First-principles data

| Compound | System | Method | Remark | Result |
|---|---|---|---|---|
| amorphous InGaZnO4 (a-InGaZnO4) | O atom (bonded to 1 In and 2 Ga; 2.78 Å from the defect) at an O vacancy (charge 0; the missing O was bonded to 1 Ga and 3 Zn; nearest metals Ga at 1.5 Å, Zn at 1.5 Å, Zn at 2.6 Å, Zn at 2.7 Å and Ga at 3.6 Å) | DFT-r2SCAN | such values missed their lab check; a learned potential made the glass | quadrupole coupling C_Q of ¹⁷O 5.43 MHz; field-gradient asymmetry η 0.43 |
| amorphous In-Ga-Zn oxide (In:Ga:Zn = 2:1:1) | O atom (bonded to 2 In, 1 Ga and 1 Zn at 1.96 to 2.18 Å), defect-free, quenched sample 6 | HSE06 on r2SCAN geometries | such values missed their lab check; a learned potential made the glass | quadrupole coupling C_Q of ¹⁷O 1.63 MHz |
| a-In–Ga–Zn–O with cation ratio In:Ga:Zn = 1:1:4 | O atom (bonded to 3 Zn; 3.20 Å from the defect) at an O vacancy holding one H (charge +1; as H on metal; the missing O was bonded to 1 In and 3 Zn; nearest metals Zn at 1.7 Å, Zn at 1.9 Å, In at 2.2 Å, Zn at 2.5 Å and Ga at 3.6 Å) | LAK on r2SCAN geometries | such values missed their lab check; a learned potential made the glass | quadrupole coupling C_Q of ¹⁷O 4.08 MHz |
| amorphous In-Ga oxide (In:Ga = 1:1) | O atom (bonded to 1 In and 2 Ga at 1.86 to 2.14 Å), defect-free, quenched sample 1 | LAK on r2SCAN geometries | such values missed their lab check; a learned potential made the glass | quadrupole coupling C_Q of ¹⁷O 4.12 MHz |
| a-In–Ga–Zn–O with cation ratio In:Ga:Zn = 3:1:1 | O atom (bonded to 2 In and 1 Ga; 3.20 Å from the defect) at interstitial H (charge -1; as a hydroxyl; nearest metals In at 2.7 Å, In at 2.8 Å, In at 2.9 Å, Ga at 2.9 Å and Zn at 3.1 Å) | DFT-r2SCAN | such values missed their lab check; a learned potential made the glass; it may ionize in a larger cell; metals trap two of the electrons, and in HSE06 such forms are almost never as stable as charge +1; includes a lasting rearrangement of the glass | quadrupole coupling C_Q of ¹⁷O 3.67 MHz; field-gradient asymmetry η 0.83 |
| a-In–Ga–Zn–O with cation ratio In:Ga:Zn = 1:1:2 | O atom (bonded to 2 In, 1 Ga and 1 Zn at 1.99 to 2.25 Å), defect-free quenched configuration #3 | r2SCAN with semicore states | such values missed their lab check; a learned potential made the glass; the sign means little, as η is near 1 | quadrupole coupling C_Q of ¹⁷O 2.56 MHz |
| amorphous In-Ga mixed oxide with a molar In-to-Ga ratio of 2:1 | O atom (bonded to 2 In and 1 Ga at 1.81 to 2.15 Å), defect-free quenched configuration #1 | DFT-r2SCAN | such values missed their lab check; a learned potential made the glass | quadrupole coupling C_Q of ¹⁷O 6.17 MHz; field-gradient asymmetry η 0.13 |
| amorphous In-Zn mixed oxide with a molar In-to-Zn ratio of 1:1 | O atom (neighbours Zn at 1.96 Å (which has 4 O), In at 2.07 Å (5 O), In at 2.12 Å (5 O); 2.57 Å from the defect) at interstitial H (charge -1; as H on metal; nearest metals Zn at 1.7 Å, In at 1.8 Å, Zn at 2.7 Å, Zn at 2.8 Å and Zn at 2.8 Å) | DFT-r2SCAN | such values missed their lab check; a learned potential made the glass; usually not the lowest form at this charge | quadrupole coupling C_Q of ¹⁷O 5.97 MHz; field-gradient asymmetry η 0.54 |